DFT results

NaSrLaF6 (space group P3), neutral H interstitial, 27-atom cell, from the pure elements
functional: PBEsol+D3(BJ)
remark: doubtful: it includes the strain energy of another functional's geometry
defect formation energy: 2.41 eV

Y$_{2}$IrPdC (space group P4/mmm), lutetium on the yttrium site, sublattice concentration 1/12
functional: hybrid DFT (HSE06)
remark: doubtful: it includes the strain energy of another functional's geometry
substitution energy: 0.06 eV

CdSn$_{5}$Te$_{5}$S (space group Cm)
functional: WC
remark: doubtful: it includes the strain energy of another functional's geometry
formation energy: -0.31 eV atom⁻¹

Sn$_{4}$PtS$_{8}$Se$_{2}$ (space group Cm)
functional: optB88-vdW
hole effective mass (harmonic mean over directions): 0.398 m0

BaSiF6 (space group Fm-3m)
functional: HSE12+SOC
calculated minimum direct energy gap: 9.664 eV

Mg$_{4}$RhPd$_{2}$Au (space group R-3m), neutral antisite gold on the rhodium sublattice, 32-atom supercell, referenced to the pure elements
functional: DFT (r2SCAN)
remark: doubtful
defect formation energy: -0.28 eV

YI3, La substituting for Y in a sheet, 1 in 8
functional: DFT-PBEsol
ionization potential: 6.54 eV

PdPS (space group P2$_{1}$3)
functional: HISS
N(E) within ~0.4 eV of E$_{F}$: 0.343 states/eV per atom

CuPN$_{2}$ (space group I-42d)
functional: hybrid DFT (HSE06)
calculated width of the largest electronic gap close to E$_{F}$: 3.289 eV
calculated highest occupied to lowest unoccupied eigenvalue gap: 3.289 eV

NbIr (space group Pmma), (100) face, film thickness 6.8 Å
functional: rev-vdW-DF2
vacuum work function: 4.88 eV

Ti$_{2}$Rh$_{6}$B (space group Fm-3m), (111) face, film thickness 9.0 Å
functional: r2SCAN+rVV10
calculated band gap E$_{g}$: 0.00 eV

Cs$_{2}$Rh$_{2}$NiS$_{4}$, slab model of the (110) surface, film thickness ~8 Å, plane indexed on the ordered lattice, Se replacing the outermost S atoms
functional: DFT (r2SCAN)
remark: doubtful
vacuum work function: 3.74 eV

Sr-hardystonite (Sr$_{2}$ZnSi$_{2}$O$_{7}$)
functional: hybrid DFT (HSE06)
calculated width of the largest electronic gap close to E$_{F}$: 5.798 eV
calculated highest occupied to lowest unoccupied eigenvalue gap: 5.798 eV

Cd$_{2}$HgZnTe$_{4}$ (space group Pmm2), neutral antisite cadmium on the zinc sublattice, 32-atom supercell, referenced to the pure elements
functional: MS1
remark: doubtful: it includes the strain energy of another functional's geometry
defect formation energy: -0.11 eV

InGa$_{3}$Se$_{4}$, neutral selenium vacancy defect (site 2 of 4) in a sheet, 32-atom host supercell
functional: DFT (LDA)
ionization potential: 5.60 eV

Sc$_{3}$CuO (space group Cmcm), neutral oxygen vacancy defect, 30-atom supercell, referenced to the pure elements
functional: DFT-PBEsol
defect formation energy: 6.57 eV

FePt$_{4}$Pd$_{4}$ (space group I4/mmm), (100) face, film thickness 8.2 Å
functional: MS1
net spin moment: 0.68 μB/atom

LuCd, slab model of the (110) surface, thickness ≈ 13 Å
functional: DFT-PBEsol
lattice parameter a: 3.609 angstrom
unit cell dimension b: 5.104 angstrom
mean NN distance: 3.110 angstrom
thickness d from the bottommost to the topmost atom: 10.21 angstrom

BaPdZnAl (space group R3m), (11-20) surface, 8.7 Å film
functional: TASK
remark: doubtful
N(E) within ~0.2 eV of E$_{F}$: 0.616 states/eV per atom

W$_{6}$Mo (space group Fmmm), (001) face, film thickness 15.6 Å
functional: DFT-PBEsol
surface energy per unit area: 3.58 J m-2

TiNiCu4Al2 (space group Pmmm), neutral Ni-on-Al antisite (next to 2 Al, 8 Cu and 2 Ti), 32-atom cell
functional: r2SCAN+rVV10
N(E) within ~0.4 eV of E$_{F}$: 0.576 states/eV per atom

B2 ScIr (space group Pm-3m), (110) surface, 9.0 Å film
functional: rVV10
remark: doubtful: it includes the strain energy of another functional's geometry
surface energy per unit area: 1.96 J m-2

Ge$_{2}$Si$_{10}$H$_{3}$, 2D sheet
functional: DFT-PBEsol
lattice parameter a: 6.666 angstrom
thickness d from the bottommost to the topmost atom: 13.42 angstrom

YPt$_{2}$Cu$_{2}$ (space group I4/mmm), (100) face, film thickness 7.5 Å
functional: hybrid DFT (HSE06)
N(E) within ~0.2 eV of E$_{F}$: 0.222 states/eV per atom

Hf$_{2}$CuGa (space group Fm-3m), (110) face, film thickness 4.6 Å
functional: DFT (r2SCAN)
N(E) within ~0.2 eV of E$_{F}$: 1.281 states/eV per atom

La$_{2}$AgIn$_{3}$ (space group P3m1), neutral antisite indium on the silver sublattice, 36-atom supercell, referenced to the pure elements
functional: PET-OMat-S (machine-learned potential)
defect formation energy: -0.25 eV

Y$_{6}$GaTe$_{5}$ (space group C2/m), neutral tellurium vacancy defect (site 2 of 3), 36-atom host supercell
functional: DFT (LDA)
N(E) within ~0.4 eV of E$_{F}$: 0.482 states/eV per atom

Na3GaI4 (space group I4/mmm)
functional: MACE-MPA-0 (machine-learned potential)
formation energy: -1.17 eV atom⁻¹

hexagonal BaBr$_{2}$ (space group P-62m), (10-10) face, film thickness 21.9 Å
functional: DFT (r2SCAN)
mean NN distance: 3.272 angstrom
extent of the slab's atomic coordinates along the surface normal: 21.15 angstrom
shortest interatomic distance: 3.138 angstrom

Ba4MgAg2 (space group P63/mmc), neutral Ba vacancy (6-fold site), 42-atom cell, from the pure elements
functional: r2SCAN+D3(BJ)-ATM
defect formation energy: 0.68 eV

Y3PTe2 (space group P-3m1), (10-10) surface, 10.7 Å film
functional: DFT-PBEsol
surface energy per unit area: 1.16 J m-2

HfZrSn (space group P4/nmm), (100) face, film thickness 8.2 Å
functional: DFT-PBEsol
N(E) within ~0.2 eV of E$_{F}$: 1.200 states/eV per atom